Calculated properties

[r²SCAN] HfTaNb (100) surface (#107), d_slab = 6.7 Å: work function Φ = 3.45 eV